Computed values

a-WO3 with 4.1 OH/nm² (W native oxide model), acetic acid adsorbed, 1.46 nm² cell, gas at 10 Pa by transition-state theory on optB88-vdW//r²SCAN+rVV10 (remark: not checked against measurements; one patch of a glass that a learned potential made) → log10 of the equilibrium fractional coverage by the intact molecule, ignoring reactions (250 °C) -2.6
gas-phase dissociative ionization e⁻ + SiF3(OPh) → SiF3 + OPh⁺ + 2 e⁻ by B2GP-PLYP-D3(BJ)//ωB97X-D3(BJ) (remark: not checked against measurements) → thermochemical threshold energy at 0 K 13.11 eV